## ScNi2Ge [#225]
phonons alone in PBEsol, at 300 K results
mean free path of electrons at 300 K: 1.8 nm

## SrNiAl4 [#51]
phonons alone in PBEsol, at 300 K results
mean free path of electrons at 300 K: 12.1 nm

## Sc3Hf2Sb3 [P63/mcm]
the Boltzmann equation for a metal (on r2SCAN's electron-phonon coupling, with PBEsol's spin-orbit correction) results
mean free path of electrons at 300 K: 7.3 nm
phonon-limited resistivity at 300 K: 31.07 μΩ cm
resistivity at 300 K of a square wire 8 nm wide in r2SCAN, with any correction for spin-orbit coupling: 28.0 μΩ cm
Drude lifetime of the electrons at 300 K in r2SCAN, with any correction for spin-orbit coupling: 15.5 fs
ratio of the highest to the lowest resistivity by direction in r2SCAN, with any correction for spin-orbit coupling: 2.17
phonon-limited resistivity at 300 K along the best direction in r2SCAN, with any correction for spin-orbit coupling: 19.89 μΩ cm

## YAgSn [#186]
phonons alone in PBEsol, at 300 K results
mean free path of electrons at 300 K: 26.7 nm

## ordered TiSb0.5P0.5 [#194]
the Boltzmann equation for a metal (on r2SCAN's electron-phonon coupling, with PBEsol's spin-orbit correction) results
mean free path of electrons at 300 K: 11.3 nm
phonon-limited resistivity at 300 K: 34.81 μΩ cm
resistivity at 300 K of a square wire 8 nm wide in r2SCAN, with any correction for spin-orbit coupling: 76.5 μΩ cm
Drude lifetime of the electrons at 300 K in r2SCAN, with any correction for spin-orbit coupling: 30.2 fs
ratio of the highest to the lowest resistivity by direction in r2SCAN, with any correction for spin-orbit coupling: 1.08
phonon-limited resistivity at 300 K along the best direction in r2SCAN, with any correction for spin-orbit coupling: 33.00 μΩ cm

## Ba3Pt7B2 [R-3m]
phonons alone in PBEsol, at 300 K results
mean free path of electrons at 300 K: 12.9 nm

## Ti5ON4 [#71]
phonons alone in PBEsol, at 300 K results
mean free path of electrons at 300 K: 2.5 nm

## Sr2PtAs2 [#12]
phonons alone in PBEsol, at 300 K results
mean free path of electrons at 300 K: 4.2 nm